DFT results

RbH (rubidium hydride) [Fm-3m, no. 225], at the lattice parameters of KH by PBEsol => static dielectric constant 6.7
fluorite-type magnesium difluoride [Fm-3m, no. 225] by r2SCAN => static dielectric constant 9.6 [measured: MgF2 (phase not stated): static permittivity 5.5 (at radar frequencies)]
Zr2As3PS12 [Pm], +0.75% shear strain between [001] and [010] by r²SCAN+D3(BJ) => static dielectric constant 10.6
WMoS4 [P-6m2, no. 187] by PBE+D3(BJ) => static dielectric constant 12.3
CaF2 (calcium difluoride) [P42/mnm, no. 136], +2.4% isotropic strain within the (001) plane by PBE => static dielectric constant 6.6 [measured: unstrained CaF2 (fluorite, Fm-3m): static permittivity 6.81 (at 1 MHz)]
MgPbAl4O8 [F-43m, no. 216] by PBEsol => static dielectric constant 10.4
cubic caesium hexafluoroaluminate, uniaxially strained by -0.5% along [110] by PBEsol => static dielectric constant 12.2
Sc2InAlN4 [P2/m, no. 10], -1.5% isotropic strain within the (001) plane by LDA (remark: doubtful) => static dielectric constant 42.0